compound	space group	case	method	remark	result
Ba4MgSi2N6	Fddd	N vacancy, site 32h at 0.09 0.37 0.44	r2SCAN with HSE06 band edges	further charges may be stable	unpaired electron count at charge +3 0.00; unpaired electron count at charge +2 1; unpaired electron count at charge +1 0.00
LuFe2Si2	I4/mmm	(103) surface, ending in Fe over Si	r2SCAN meta-GGA	-	magnetic moment within the atomic spheres of the uppermost Fe atoms 2.52 Bohr magnetons
kesterite Cu2ZnGeS4	I-4	Ge vacancy	r2SCAN with HSE06 band edges	further charges may be stable	unpaired electron count at charge +2 0.00; unpaired electron count at charge +1 1; unpaired electron count at charge 0 0.00; unpaired electron count at charge -2 2; unpaired electron count at charge -3 1
PtI2 (platinum diiodide)	P21/c, no. 14	-	r2SCAN+rVV10	-	energy of exfoliation 23.9 meV/Å²; exfoliation energy 119 meV per atom; monolayer ionization energy 5.78 eV
zinc-blende cadmium(II) selenide	-	fluorine incorporated on the selenium sublattice, at the allowed chemical potentials that minimize its formation energy	r2SCAN+rVV10 with HSE06 band edges	-	defect formation energy at the valence band maximum (q = +1) -0.03 eV; defect formation energy at the valence band maximum (q = 0) 1.48 eV; defect formation energy at the valence band maximum (q = -1) 3.18 eV
Cu2CaS2	P-3m1, no. 164	native copper interstitial, at the allowed chemical potentials that minimize its formation energy	r2SCAN with HSE06 band edges	-	defect formation energy E^f for a mid-gap Fermi level 1.79 eV
orthorhombic YF3	Pnma	Ca on Y's site	r2SCAN with HSE06 band edges	further charges may be stable	unpaired electron count at charge 0 1; unpaired electron count at charge -1 0.00
CaZnO2	Pnma	(100) surface, ending in O over CaZn, from the bulk band edges	r2SCAN meta-GGA	-	ionisation energy 7.11 eV